According to DFT (PBEsol), the (001) facet of neptunium silicide NpSi (Cmcm, orthorhombic) (13.6 Å film) has an E_surf of 1.7 J m-2.
At the r2SCAN meta-GGA level, the (110) surface of LaYRuCu (F-43m) (12.2 Å film) shows an E_surf of 1.0 J m-2.
At the DFT (PBEsol) level, the Ga4InNAs4 (010) surface (Cm, monoclinic) (3.9 Å film) shows an E_surf of 0.4 J m-2.
At the DFT (PBEsol) level, the (10-10) facet of PdAu3 intermetallic (P63/mmc, hexagonal) (9.8 Å film) shows an E_surf of 1.2 J m-2.